DFT results

Crystal & Case & Method & Remark & Result \\
\hline
dissociation of adsorbed CH$_2$NCH into adsorbed CHNCH and H on the Al/Ir-terminated IrAl(110) surface & - & rev-vdW-DF2 & - & C-H distance in the transition state (breaking bond) 1.48 Å; magnitude of the transition state's imaginary frequency (rigid slab) 699 cm-1; net Bader charge on the adsorbate in the transition state -0.37 e; zero-point correction to the forward barrier -0.15 eV \\
C$_2$H$_5$(ads) → C$_2$H$_4$(ads) + H(ads) on Al-terminated γ-TiAl(110) & - & rev-vdW-DF2 & - & C-H distance in the transition state (breaking bond) 1.50 Å; magnitude of the transition state's imaginary frequency (rigid slab) 918 cm-1; net Bader charge on the adsorbate in the transition state -0.89 e; zero-point correction to the forward barrier -0.15 eV \\
loss of one H atom from adsorbed C$_2$H$_5$ to the surface, forming C$_2$H$_4$* and H*, on Si-terminated TiSi$_2$ (C54) (111) & - & rev-vdW-DF2 & - & C-H distance in the transition state (breaking bond) 1.83 Å; magnitude of the transition state's imaginary frequency (rigid slab) 366 cm-1; net Bader charge on the adsorbate in the transition state -1.31 e; zero-point correction to the forward barrier -0.15 eV \\
the reaction CHCCCH2CHC* + O* → CHCCCHCHC* + OH* on Rh(211) & - & rev-vdW-DF2 & - & C-H distance in the transition state (breaking bond) 1.31 Å; H-O distance in the transition state (forming bond) 1.38 Å; magnitude of the transition state's imaginary frequency (rigid slab) 1288 cm-1; net Bader charge on the adsorbate in the transition state -1.32 e; zero-point correction to the forward barrier -0.14 eV \\
cyclo[C(CH$_2$)CCHCHCH]* → cyclo[C(CH$_2$)CCCHCH]* + H* on the Sc/Si-terminated ScSi(010) surface (axes c < a < b) & - & rev-vdW-DF2 & - & C-H distance in the transition state (breaking bond) 1.65 Å; magnitude of the transition state's imaginary frequency (rigid slab) 1147 cm-1; net Bader charge on the adsorbate in the transition state -2.45 e; zero-point correction to the forward barrier -0.18 eV \\
CHC(O)CHO* + O* → CHC(O)CO* + OH* on Cu(111) & - & rev-vdW-DF2 & - & C-H distance in the transition state (breaking bond) 1.42 Å; H-O distance in the transition state (forming bond) 1.21 Å; magnitude of the transition state's imaginary frequency (rigid slab) 1222 cm-1; net Bader charge on the adsorbate in the transition state -1.47 e; zero-point correction to the forward barrier -0.18 eV \\
reaction PhEt* → cyclo[C(CHCH3)CHCHCHCHCH]* + H* on Ru(10-11) & PhEt: ethylbenzene & rev-vdW-DF2 & - & C-H distance in the transition state (breaking bond) 1.44 Å; magnitude of the transition state's imaginary frequency (rigid slab) 720 cm-1; net Bader charge on the adsorbate in the transition state -0.59 e; zero-point correction to the forward barrier -0.11 eV \\
dissociation of adsorbed C$_2$H$_4$ into adsorbed CH$_2$CH and H on the Al/Rh-terminated RhAl(110) surface & - & rev-vdW-DF2 & - & C-H distance in the transition state (breaking bond) 1.71 Å; magnitude of the transition state's imaginary frequency (rigid slab) 713 cm-1; net Bader charge on the adsorbate in the transition state -0.45 e; zero-point correction to the forward barrier -0.17 eV \\
surface reaction CH$_3$CHCH* → CH$_3$CCH* + H* on the Si-terminated IrSi(011) surface (axes b < a < c) & - & rev-vdW-DF2 & - & C-H distance in the transition state (breaking bond) 1.62 Å; magnitude of the transition state's imaginary frequency (rigid slab) 596 cm-1; net Bader charge on the adsorbate in the transition state -1.32 e; zero-point correction to the forward barrier -0.15 eV \\
elementary step cyclo[CCCHCH(O)CHCH]* + O* -> cyclo[CCCCHCH(O)CH]* + OH* on the Mo(110) surface & - & rev-vdW-DF2 & - & C-H distance in the transition state (breaking bond) 1.51 Å; H-O distance in the transition state (forming bond) 1.17 Å; magnitude of the transition state's imaginary frequency (rigid slab) 1159 cm-1; net Bader charge on the adsorbate in the transition state -3.15 e; zero-point correction to the forward barrier -0.17 eV \\
elementary step cyclo[CH(CH$_2$CH$_3$)CH$_2$CH$_2$CH$_2$CH$_2$]* → cyclo[C(CH$_2$CH$_3$)CH$_2$CH$_2$CH$_2$CH$_2$]* + H* on the Co(0001) surface & - & rev-vdW-DF2 & - & C-H distance in the transition state (breaking bond) 1.67 Å; magnitude of the transition state's imaginary frequency (rigid slab) 870 cm-1; net Bader charge on the adsorbate in the transition state -0.26 e; zero-point correction to the forward barrier -0.18 eV \\
loss of one H atom from adsorbed CH$_3$CH$_2$CH$_2$ to the Ni(111) surface, leaving CH$_3$CHCH$_2$* and H* & - & rev-vdW-DF2 & - & C-H distance in the transition state (breaking bond) 1.46 Å; magnitude of the transition state's imaginary frequency (rigid slab) 847 cm-1; net Bader charge on the adsorbate in the transition state -0.25 e; zero-point correction to the forward barrier -0.11 eV \\
dissociation of adsorbed CH$_3$C(CH$_3$)NC(CH$_3$)N into adsorbed CH$_3$C(CH$_2$)NC(CH$_3$)N and H on the Al/Ni-terminated NiAl(110) surface & - & rev-vdW-DF2 & - & C-H distance in the transition state (breaking bond) 1.69 Å; magnitude of the transition state's imaginary frequency (rigid slab) 500 cm-1; net Bader charge on the adsorbate in the transition state -1.46 e; zero-point correction to the forward barrier -0.19 eV \\
dissociation of adsorbed CH$_4$ into adsorbed CH$_3$ and H on the Al/Co-terminated CoAl(110) surface & - & rev-vdW-DF2 & - & C-H distance in the transition state (breaking bond) 1.51 Å; magnitude of the transition state's imaginary frequency (rigid slab) 986 cm-1; net Bader charge on the adsorbate in the transition state -0.23 e; zero-point correction to the forward barrier -0.12 eV \\
reaction Ru(Me-amd)2* → Ru(CH3NC(CH3)NCH2)(Me-amd)* + H* on Al-terminated RuAl(100) & Me-amd: N,N'-dimethylacetamidinate & rev-vdW-DF2 & the barrier may be too low, as DFT didn't follow the whole path & C-H distance in the transition state (breaking bond) 1.95 Å; magnitude of the transition state's imaginary frequency (rigid slab) 157 cm-1; net Bader charge on the adsorbate in the transition state -3.08 e; zero-point correction to the forward barrier -0.16 eV \\
dissociation of adsorbed CH$_3$NC into adsorbed CH$_2$NC and H on the Co/Si-terminated CoSi(100) surface & - & rev-vdW-DF2 & - & C-H distance in the transition state (breaking bond) 1.65 Å; magnitude of the transition state's imaginary frequency (rigid slab) 831 cm-1; net Bader charge on the adsorbate in the transition state -0.49 e; zero-point correction to the forward barrier -0.15 eV \\
the reaction Sc(Me-amd)* → Sc(CH3NC(CH3)NCH2)* + H* on Al/Sc-terminated Al3Sc(111) & Me-amd: N,N'-dimethylacetamidinate & rev-vdW-DF2 & - & C-H distance in the transition state (breaking bond) 1.81 Å; magnitude of the transition state's imaginary frequency (rigid slab) 564 cm-1; net Bader charge on the adsorbate in the transition state 0.07 e; zero-point correction to the forward barrier -0.19 eV \\
the reaction HCN* → CN* + H* on Mo/N-terminated β-Mo2N(001) & - & rev-vdW-DF2 & - & C-H distance in the transition state (breaking bond) 1.55 Å; magnitude of the transition state's imaginary frequency (rigid slab) 745 cm-1; net Bader charge on the adsorbate in the transition state -1.29 e; zero-point correction to the forward barrier -0.10 eV \\
elementary step CH$_2$CHCHCH* → CHCHCHCH* + H* on Si-terminated MoSi$_2$(10-11) (hexagonal phase) & - & rev-vdW-DF2 & the barrier may be far too high, as the path may not begin at the reactant's lowest pose & C-H distance in the transition state (breaking bond) 1.48 Å; magnitude of the transition state's imaginary frequency (rigid slab) 777 cm-1; net Bader charge on the adsorbate in the transition state -2.66 e; zero-point correction to the forward barrier -0.15 eV \\
reaction Ir(EtCp)(chd)* → Ir(cyclo[CH2CHCHCHCHCH])(EtCp)* + H* on Ir(111) & chd: 1,3-cyclohexadiene & rev-vdW-DF2 & - & C-H distance in the transition state (breaking bond) 1.61 Å; magnitude of the transition state's imaginary frequency (rigid slab) 441 cm-1; net Bader charge on the adsorbate in the transition state 0.55 e; zero-point correction to the forward barrier -0.06 eV \\
Cu(C$_2$H$_5$)(ads) → Cu(C$_2$H$_4$)(ads) + H(ads) on Al-terminated θ-phase CuAl$_2$(001) & - & rev-vdW-DF2 & the barrier may be too low, as DFT didn't follow the whole path & C-H distance in the transition state (breaking bond) 1.52 Å; magnitude of the transition state's imaginary frequency (rigid slab) 981 cm-1; net Bader charge on the adsorbate in the transition state -0.82 e; zero-point correction to the forward barrier -0.13 eV \\
dissociation of adsorbed CH$_3$NHCH$_2$ into CH$_3$NHCH* and H* on Si-terminated CoSi$_2$(111) & - & rev-vdW-DF2 & - & C-H distance in the transition state (breaking bond) 1.57 Å; magnitude of the transition state's imaginary frequency (rigid slab) 653 cm-1; net Bader charge on the adsorbate in the transition state -0.52 e; zero-point correction to the forward barrier -0.18 eV \\
reaction CH* → C* + H* on Si-terminated PtSi(011) (axes b < a < c) & - & rev-vdW-DF2 & the surface itself rearranges & C-H distance in the transition state (breaking bond) 1.95 Å; magnitude of the transition state's imaginary frequency (rigid slab) 529 cm-1; net Bader charge on the adsorbate in the transition state -1.59 e; zero-point correction to the forward barrier -0.16 eV \\
dissociation of adsorbed (CH$_3$)$_3$CN into CH$_3$C(CH$_2$)(CH$_3$)N* and H* on Si-terminated TaSi$_2$(10-12) & - & rev-vdW-DF2 & the surface itself rearranges & C-H distance in the transition state (breaking bond) 1.57 Å; magnitude of the transition state's imaginary frequency (rigid slab) 1031 cm-1; net Bader charge on the adsorbate in the transition state -1.67 e; zero-point correction to the forward barrier -0.18 eV \\